When wilkmanite (Ni3Se4) (C2/m) is calculated with r2SCAN+rVV10, the shear modulus is 39 GPa and the Young's modulus is 101 GPa.

When rhombohedral Pb3(AsO4)2 (R-3m) is calculated with DFT-r2SCAN, the density is 7.92 g/cm³, the energy above competing phases is 22 meV/atom and the cohesive energy is 4.27 eV/atom. Experiment gives Pb3(AsO4)2 (phase not stated) a density of 7.8 g/cm³ (given as specific gravity).

We ran DFT-HSE06 on orthorhombic La3BO3N2 (Pnma) and found that its computed band gap is 2.15 eV.

When tetragonal AgZn2InTe4 (I-42m) is calculated with DFT-HSE06, the computed least direct gap is 1.47 eV and the computed band gap with spin-orbit coupling is 1.19 eV.

When tetragonal Ta5Mo(102) surface (P4/mmm) is calculated with r2SCAN+rVV10, the work function is 4.54 eV.

We ran an optimally tuned hybrid (PBE-based) on tetragonal CuCd2GaTe4 (I-42m) and found that its tuned share of exact exchange at short range is 32.4 % and its spread of the Wannier function that it's tuned on is 3.59 Å².

When a calcium dopant on an indium site (Ca_In) in monoclinic InGa2As3 (Cc) is calculated with the study of a defect (r2SCAN+rVV10, against HSE06's band edges), the defect's formation energy in mid-gap, under the growth that favours it is 1.79 eV and the defect's formation energy in mid-gap on its cheapest site, under the growth that favours it is 1.79 eV.

We ran DFT-r2SCAN on tetragonal Fe2B(112) surface (I4/mcm) and found that its work function is 4.02 eV. Experimentally, Fe2B (I4/mcm) has a work function of 3.3 eV.

When orthorhombic La3Ni2Sn3 (Cmcm) is calculated with DFT-PBEsol, the bulk modulus is 74 GPa.

When monoclinic Nb2Te (P2_1/m) is calculated with r2SCAN+D4, the bulk modulus is 85 GPa.

We ran DFT-r2SCAN on GdRh2 (Fd-3m) and found that its volume is 17.7 Å³ per atom.

We ran DFT-HSE06 on tetragonal double perovskite Sr2CdWO6 and found that its computed band gap is 4.64 eV.

When CuGeAsSe (Pca21) is calculated with DFT-r2SCAN, the formation energy is -0.19 eV per atom.

When hexagonal SrGaSn (P6_3/mmc) is calculated with r2SCAN+rVV10, the surface energy of the lowest termination of the easiest face is 0.88 J/m².

We ran r2SCAN+rVV10 on Pd2BiTe (P-6m2) and found that its bulk modulus is 108 GPa.

We ran the study of adsorption in HSE06 (starting from r2SCAN+rVV10's structures) on the (110) surface of La4SnTe3 (I4/mmm) and found that its adsorption energy of H by HSE06 is -0.90 eV.

We ran DFT-r2SCAN on triclinic Fe5(PO4)4 (P-1) and found that its formation energy is -2.04 eV per atom.

We ran DFT-HSE06 on monoclinic Ga6SnTe10 (C2) and found that its computed least direct gap is 1.34 eV.

When monoclinic InSbS2 (P2_1/m) is calculated with r2SCAN+rVV10, the formation energy is -0.52 eV per atom.

When tetragonal La4Sb2O(112) surface (I4/mmm) is calculated with RPBE, the adsorption energy of N by RPBE is -2.34 eV.

We ran DFT-r2SCAN on the (100) surface of CaPdSb (Pnma) and found that its surface energy is 0.89 J/m².

When orthorhombic Ni7Ge4(100) surface (Imm2) (no spin) is calculated with DFT-r2SCAN, the surface energy is 1.46 J/m².

We ran DFT-r2SCAN on monoclinic CaAl2O4 (P2_1/m) and found that its formation energy is -3.33 eV per atom. In experiments on CaAl2O4 (P21/c), the formation enthalpy is -2327 kJ/mol (298 K).

We ran DFT-r2SCAN on tetragonal Pt8Cd (I4/mmm) and found that its bulk modulus is 245 GPa.

When orthorhombic Y4O4S3 (Amm2) is calculated with DFT-r2SCAN, the electronic permittivity by r2SCAN is 5.47.

We ran DFT-HSE06 on trigonal ZrTi2O6 (P-31m) and found that its computed least direct gap is 4.49 eV and its computed band gap with spin-orbit coupling is 4.29 eV.

We ran DFT-r2SCAN on stannite Cu2CdSnSe4 (I-42m) and found that its shear modulus is 22 GPa and its Young's modulus is 59 GPa.

When cubic LiPd2Be(331) surface (Fm-3m) is calculated with DFT-r2SCAN, the work function is 3.74 eV.

When β-SrCN2 (R-3m) is calculated with DFT-HSE06 (remark: or more), the least vertical distance from the electrons' band to the next, near its edge, in HSE06 is 3 eV.

We ran r2SCANh on trigonal LaMnSbO6 (P312) and found that its computed band gap is 4.08 eV.

When the (10-14) surface of Bi4SnS7 (P-3m1) is calculated with r2SCAN+rVV10, the surface energy is 0.36 J/m².

We ran DFT-r2SCAN on the (100) surface of CuAl2-type Ta2Ni (I4/mcm) (no spin) and found that its work function is 3.67 eV.